Computed values

| compound | space group | case | theory | bulk modulus B [GPa] |
|---|---|---|---|---|
| RbK2Au3Bi2 | R-3m, #166 | - | r2SCAN+rVV10 | 24 |
| KCoPt3O8 | R-3m, #166 | - | r²SCAN | 52 |
| GdAg3 | I4/mmm | - | r²SCAN | 81 |
| NaIr2Si2 | I4/mmm, #139 | nonmagnetic calculation | r²SCAN | 142 |
| RbSiON | Pca21 | - | r²SCAN | 77 |
| AlB2-type terbium diboride | - | - | PBE | 162 |
| CsCuO2 | Cmcm | - | r²SCAN | 35 |
| AcPdBi | F-43m, #216 | - | r2SCAN+rVV10 | 72 |
| MnRh2Zn | Fm-3m | - | r²SCAN | 187 |
| V2CrB6 | P6/mmm, #191 | - | r²SCAN | 273 |
| NaAuBr2 | R-3m, #166 | - | PBE | 11 |
| ScNiBe2 | Cmcm, #63 | - | PBE | 84 |